Simulation summary

Formula & Space group & System & Theory & Remark & Result \\
\hline
ordered Hf$_{0.5}$Ti$_{0.5}$O$_2$ & P$\bar{1}$, #2 & oxygen self-interstitial, in the growth that favours it most & r²SCAN with HSE06 band edges & - & E$_f$(q = +2, E$_F$ = E$_{VBM}$) 0.91 eV \\
Lu2Ru0.75Sn1.25O7 & Fd-3m & random alloy & r²SCAN & - & mean absolute spin magnetic moment within Ru atomic spheres 1.22 μB \\
SrPt2ZnGa & I-4m2 & - & r²SCAN & - & electric field gradient V$_{zz}$ at Pt -15.6 ×10²¹ V/m²; platinum electric field gradient (EFG) asymmetry parameter 0.38 \\
LaPuN$_2$I & P2$_1$/m, #11 & - & r²SCAN shifted to the HSE06 gap & - & direct-transition absorption coefficient α(589 nm) 15 per μm \\
ordered GaSb$_{0.75}$As$_{0.25}$ & I$\bar{4}$2m, #121 & interstitial hydrogen & DD-RSH-CAM & - & (-/+) defect level above the top of the valence band 0.51 eV; (-/+) defect level below the bottom of the conduction band 0.43 eV \\
Ba$_2$Se & P$\bar{3}$m1, #164 & - & r²SCAN+rVV10 & - & electric field gradient V$_{zz}$ at Ba -4.50 ×10²¹ V/m²; barium electric field gradient (EFG) asymmetry parameter 0.00; magnitude of the Ba quadrupole coupling constant 25.7 MHz; frequency of the uppermost Ba NQR line 12.8 MHz; electric field gradient V$_{zz}$ at Se 0.73 ×10²¹ V/m²; selenium electric field gradient (EFG) asymmetry parameter 0.00 \\
Rb$_2$Ba$_2$IrO$_6$ & C2/m, #12 & - & r²SCAN + spin-orbit coupling & - & iridium orbital moment m$_{orb}$ for the [0.24 −0.01 1] spin direction -0.035 μB; iridium orbital moment m$_{orb}$ for the [1 −0.36 0.02] spin direction -0.027 μB \\
C$_{24}$H$_{10}$Br$_2$F$_8$N$_4$ & P$\bar{1}$, #2 & - & r²SCAN+rVV10 shifted to the HSE06 gap & - & Abbe's number 5.5 \\
Sc$_2$Ru$_3$Zn & R$\bar{3}$m, #166 & - & r²SCAN & - & quadratic spin-wave dispersion coefficient 592 meV Å²; exchange stiffness constant 3.9 pJ/m \\
MnRh$_3$Al$_2$ & P4/mmm, #123 & - & r²SCAN + spin-orbit coupling & - & orbital magnetic moment of manganese with spins along c 0.016 μB; Mn orbital moment for magnetization along the a axis 0.017 μB \\
Nb$_2$MoB$_6$ & P6/mmm, #191 & - & r²SCAN & - & universal anisotropy factor A$_U$ 0.33 \\
EuGa$_2$As$_2$O$_7$ & R32, #155 & - & r²SCAN & - & Eu root mean square displacement (1D RMSD) at 298 K 0.102 angstrom; Ga root mean square displacement (1D RMSD) at 298 K 0.096 angstrom; As root mean square displacement (1D RMSD) at 298 K 0.099 angstrom; O root mean square displacement (1D RMSD) at 298 K 0.143 angstrom \\
Zn$_2$TiO$_4$ & Fd$\bar{3}$m, #227 & - & r²SCAN & - & hole-polaron mass m$_{pol}$ 3.1 m_0 \\
Ag$_2$MgGeO$_4$ & I$\bar{4}$, #82 & germanium-on-magnesium antisite defect, in equilibrium with the phases into which the crystal would decompose & r²SCAN with HSE06 band edges & further charges may be stable & E$_f$(q = +2, E$_F$ = E$_{VBM}$) -1.55 eV; E$_f$(q = +1, E$_F$ = E$_{VBM}$) 0.24 eV; E$_f$(q = 0, E$_F$ = E$_{VBM}$) 2.17 eV \\
La$_2$N & P$\bar{3}$m1, #164 & - & r²SCAN+rVV10 & - & electric field gradient V$_{zz}$ at La -7.16 ×10²¹ V/m²; lanthanum electric field gradient (EFG) asymmetry parameter 0.02; magnitude of the La quadrupole coupling constant 35.7 MHz; frequency of the uppermost La NQR line 7.64 MHz; electric field gradient V$_{zz}$ at N 0.25 ×10²¹ V/m²; nitrogen electric field gradient (EFG) asymmetry parameter 0.94 \\
La$_3$CuGe$_3$ & Imm2, #44 & - & r²SCAN & - & avg. Bader vol. (La) 25.1 Å3; avg. Bader vol. (Cu) 18.4 Å3; avg. Bader vol. (Ge) 27.2 Å3 \\
wurtzstannite Cu$_2$ZnSiSe$_4$ & - & - & r²SCAN & - & hole-polaron mass m$_{pol}$ 0.66 m_0 \\
WOBr$_4$ & I4, #79 & - & r²SCAN+rVV10 & - & W root mean square displacement (1D RMSD) at 0 K 0.033 angstrom; O root mean square displacement (1D RMSD) at 0 K 0.058 angstrom; Br root mean square displacement (1D RMSD) at 0 K 0.050 angstrom \\
C$_{26}$H$_{22}$Cl$_2$IrN$_6$ & P$\bar{1}$, #2 & - & r²SCAN+rVV10 & - & distance to the convex hull 247 meV per atom; energy of cohesion 5.12 eV/atom; mass density 1.89 g/cm3; formation enthalpy with spin-orbit coupling -0.016 eV/atom \\
La$_2$CoAg & Amm2, #38 & - & r²SCAN & - & antiferromagnetic transition temperature 424 K; mean-field transition temperature T$_{MF}$ 513 K; paramagnetic Curie temperature θ$_p$ 35 K; magnon band width 257 meV; highest magnon speed 97 km s⁻¹; slowest magnon speed 62 km s⁻¹ \\
TiTa$_3$Nb & C2/m, #12 & - & r²SCAN & - & elastic stiffness C15 1.3 GPa; elastic stiffness C25 -4.7 GPa \\
Ni$_4$Pt$_5$Zn & P4/mmm, #123 & - & r²SCAN + spin-orbit coupling & - & magnetic anisotropy constant K -1.76 MJ/m³; magnetic anisotropy energy (MAE) -0.37 meV per magnetic atom \\
YCo$_2$RhB & P4/mmm, #123 & - & r²SCAN + spin-orbit coupling & - & orbital magnetic moment of cobalt with spins along c 0.032 μB; orbital magnetic moment of boron with spins along c -0.004 μB \\
K$_2$Pb(OH)$_6$ & R$\bar{3}$, #148 & at 300 K & r²SCAN & - & Γ$_{4ph}$ as a percentage of Γ$_{total}$ for heat-carrying phonons 10; coherences' conductivity κ$_C$ as a percentage of total lattice thermal conductivity 13 \\